Calculated properties

crystal & space group & method & remark & lowest optical phonon at the zone centre (negative if imaginary) [cm⁻¹] \\
\hline
SrH₂PbO₂Br₂ & No. 8 & PBEsol & - & 49.52 \\
Pd₅Mo & No. 65 & PBEsol & - & 124.7 \\
Sn₂RuY & No. 63 & PET-OMat-S (machine-learned potential) & - & 72.58 \\
Hg₂NaKBr₆ & No. 148 & PET-MAD-S 1.6 (machine-learned potential) & - & 24.35 \\
Mo₅Ta₄Ti & No. 123 & PBEsol & - & 38.82 \\
WTa₂C₃ & No. 139 & MACE-MPA-0 (machine-learned potential) & - & 50.89 \\
NiPd₂ & No. 71 & PBEsol & - & 137.8 \\
CrSeI & No. 59 & rVV10 & - & 51.69 \\
BaSe₂O₅ & No. 15 & rVV10 & - & 36.48 \\
TiBi2 & I4/mcm & MACE-MPA-0 (machine-learned potential) & - & 58.62 \\
Cu₅AgNi₂ & No. 25 & EAM (force field) & - & 51.69 \\
CoAgK₂H₆ & No. 164 & PET-OMat-S (machine-learned potential) & - & 60.45 \\
Pd₂BaGe & No. 166 & PET-OMAD-S (machine-learned potential) & - & 59.26 \\
Sc5Co4Sn & P4/mmm & r²SCAN & doubtful: it relaxed to a cell whose proportions differ from the given one's by over 8% & 61.54 \\
Pd₂La₂Ca & No. 127 & PBEsol & - & 61.48 \\
InIrO₄ & No. 109 & MACE-MPA-0 (machine-learned potential) & - & 85.27 \\